Q: What does LDA give for HfZrO4 (Pmmn)?
A: The me* is 0.87 m0.

Task: estimate the PBEsol result for AlScTa2O8 (P2).
Answer: me* 1.82 m0

Task: estimate the MS2 result for Ruddlesden-Popper Sr2ZrO4 (I4/mmm) (at 12 GPa) (remark: doubtful).
Answer: me* 0.50 m0

Task: estimate the PBEsol result for Sc2YInN4 (Pmm2, orthorhombic).
Answer: me* 0.25 m0